{"compound": "interstitial C at the Al₃Sc(111)/N-terminated wurtzite AlN(0001̄) coincidence interface", "system": "1 solute per 1.16 nm², 4:13 surface unit cell match, twist angle 13.9°, AlN strain 3.2% and 3.2%", "method": "GGA-PBEsol", "remark": "not checked against measurements; an idealized interface, with no sites tried inside the AlN", "segregation energy of the most favorable segregation site, with respect to an interstitial site in bulk Al₃Sc (negative for binding) [eV]": -1.15}